First-principles data

BaLi₂O₈W₂ (C2/c, no. 15) (compare: mixture) was studied in RPBE, where its RPBE equilibrium volume equals 18.19 Å3/atom and its ΔEf (RPBE) equals -2.367 eV per atom. GaGeLaO₅ (P-1, no. 2) was studied in HSE06 hybrid DFT, where its calculated Eg^dir equals 5.07 eV. Ge₄SiTi₁₁ (I422, no. 97) was studied in r2SCAN meta-GGA (remark: the magnetic order is undecided), where its largest atomic magnetic moment equals 0.43 Bohr magnetons, its magnetization equals 0.00 T, its Fermi-level spin polarization magnitude equals 0.00 % and its energetic preference for ferromagnetism over the lowest-lying alternative ordering equals -1 meV per magnetic atom. Within r2SCAN meta-GGA, GaLiPt (P6₃/mmc, no. 194) is found to have a cell volume per atom of 14.5 Å3/atom.